DFT results

LAK on r²SCAN geometries predicts that N-doped diamond (Fd-3m) with [N] = 5.5×10²¹ cm⁻³ (3.12 at.% on C sites) (neutral dopants in a periodic supercell, lattice constants fixed at the undoped r2SCAN values, 3m site symmetry, without SOC) (remark: not checked against measurements) has a shift on doping of the lowest level into which the valence band edge splits (minority spin) of -0.201 eV, a spectral weight of the lowest level into which the valence band edge splits (minority spin) of 65 %, a shift on doping of the second-lowest level into which the valence band edge splits (minority spin) of 0.329 eV and a spectral weight of the second-lowest level into which the valence band edge splits (minority spin) of 29 %.
r²SCAN on HSE06 geometries predicts that the C-Zn pair (CO–ZnAl) in alpha-Al<sub>2</sub>O<sub>3</sub> (R-3c) (charge +2, spin 1/2, about C1 symmetry, nucleus: Al with 5 O at 1.84 to 1.99 Å and 1 C at 2.18 Å, 2.18 Å from the atom with the most spin) (remark: the isotropic part lacks core polarization) has an isotropic ²⁷Al hyperfine coupling a of 13.7 MHz and an axial ²⁷Al hyperfine coupling b (A∥ = a + 2b) of 5.33 MHz.
HSE06 on r²SCAN geometries predicts that an O atom (bonded to 1 Ga and 2 Zn; 3.15 Å from the defect) at interstitial H (charge -1; as H on metal; nearest metals Zn at 1.6 Å, Ga at 1.9 Å, Ga at 2.9 Å, Ga at 2.9 Å and Ga at 3.0 Å) in amorphous Ga-Zn oxide (Ga:Zn = 2:1) (remark: such values missed their lab check; a learned potential made the glass; usually not the lowest form at this charge) has a quadrupole coupling C_Q of ¹⁷O of 4.91 MHz.
RPBE//rev-vdW-DF2 gives Rh(CH<sub>2</sub>CHCH<sub>2</sub>)(CO)<sub>2</sub>* → Rh(CH<sub>2</sub>CHCH<sub>2</sub>)(CO)* + CO* on Rh(100) (remark: it probably has a faster way to split) an activation barrier from the adsorbed reactant of 0.08 eV and an energy of the transition state relative to the gas-phase reactant of -1.64 eV.
transition-state theory on RPBE//r²SCAN+rVV10 gives the reaction F* + H* → HF(g) (recombinative desorption) at an adatom and the nearest rest atom (Si-F and Ge-H) on otherwise clean Si(111)-2×2 with adatoms (1.54 nm² cell) (remark: r2SCAN+rVV10 missed its lab check on barriers) a log10 of the rate constant of crossing the barrier in s⁻¹ (400 °C) of -3.5, a log10 of the rate constant of crossing the barrier in s⁻¹ (600 °C) of 0.4, a log10 of the rate constant of crossing the barrier in s⁻¹ (800 °C) of 2.8 and a log10 of the rate constant of crossing the barrier in s⁻¹ (1000 °C) of 4.5.
PW6B95-D3(BJ)//ωB97X-D3(BJ) predicts that the reactant complex of the gas-phase insertion Al(CH3)2Cl + SiHCl → Al(SiHCl2)(CH3)2 (singlet) (remark: not checked against measurements) has an enthalpy at 298 K relative to the separated reactants of -111.6 kJ/mol.
rev-vdW-DF2//r²SCAN+rVV10 predicts that the removal of one surface atom as H2O(g) on amorphous Si<sub>2</sub>N<sub>2</sub>O with 1.7 NH<sub>2</sub>/nm², 3.4 OH/nm² and 3.4 NH/nm², after uptake of 5.1 HCl/nm² (surface area of 1.18 nm² per cell) (remark: not checked against measurements; a rebuilt layer, which a real surface needn't reach; an upper bound; one patch of a glass that a learned potential made; the starting surface has a lower form) has a removal energy (at the easiest site found, with any ligands taken from the surface) of 1.93 eV.
LAK on r²SCAN geometries predicts that an O atom (bonded to 2 Ga and 2 Zn; to 2 Ga and 1 Zn without the defect; 3.88 Å from the defect) at interstitial H (charge +1; as a hydroxyl; nearest metals Ga at 2.3 Å, Zn at 2.4 Å, Zn at 2.5 Å, Zn at 2.7 Å and Ga at 2.9 Å) in amorphous In-Ga-Zn oxide (In:Ga:Zn = 1:3:2) (remark: such values missed their lab check; a learned potential made the glass; includes a lasting rearrangement of the glass) has a quadrupole coupling C_Q of ¹⁷O of 2.13 MHz.
r²SCAN gives an O atom (neighbours Zn at 1.94 Å (which has 4 O), Zn at 2.03 Å (3 O), In at 2.11 Å (5 O), Zn at 2.22 Å (5 O); 3.25 Å from the defect) at an O vacancy (charge 0; the missing O was bonded to 3 In and 2 Zn; nearest metals Zn at 1.6 Å, In at 1.9 Å, In at 2.4 Å, Zn at 2.4 Å and In at 2.7 Å) in a-InZnO (In:Zn = 1:2) (remark: such values missed their lab check; a learned potential made the glass; includes a lasting rearrangement of the glass) a quadrupole coupling C_Q of ¹⁷O of -2.38 MHz and a field-gradient asymmetry η of 0.75.
PBEsol + Landauer transport gives Ag_Ru substitution at the Σ3 (111)[1-10] STGB in CsCl-type RuAl (number of solute atoms per unit GB area = 6.49 nm⁻²) (remark: the same calculation in r2SCAN missed its lab check on pure metals' clean boundaries; the solute hardly binds there; the solute's site lies off the boundary plane; may not be converged) a specific resistance added to the clean boundary's of 0.4 fΩ m², a specific resistance of 1.90 fΩ m², a mean electron reflection probability of 72.5 % and a Landauer conductance per area of 0.3819 ×10¹⁵ S/m².
HSE gives C on O's site next to Sn on Ga's site in β-Ga2O3 (C2/m) (charge 0, spin 1/2, on the Ga site with 6 O at a mean 2.00 Å and the O site with 3 Ga at a mean 1.87 Å, about Cs symmetry, nucleus: O with 3 Ga at 1.84 to 1.96 Å, 2.75 Å from the atom with the most spin) (remark: this charge is never the stable one) an isotropic ¹⁷O hyperfine coupling a of -31.3 MHz, an axial ¹⁷O hyperfine coupling b (A∥ = a + 2b) of -7.49 MHz, a quadrupole coupling eQVzz/h of ¹⁷O of 6.38 MHz, a field-gradient asymmetry η of 0.03, a net spin on the atom (in its Voronoi cell) of 0.051 electrons and a net s spin on the atom (in its PAW sphere) of 0.004 electrons.
r²SCAN with HSE06 band edges + a hydrogenic model with r²SCAN's band mass predicts that Sn incorporated on the Al sublattice (SnAl) in ordered Ga<sub>0.875</sub>Al<sub>0.125</sub>As (F-43m) (ordered alloy, under the most favorable growth conditions for the defect, Δμ_Sn = 0 eV and Δμ_Al = -1.1 eV relative to the elemental phases) (remark: not checked against measurements) has a formation energy with Fermi level at valence band top (charge 0) of 0.97 eV.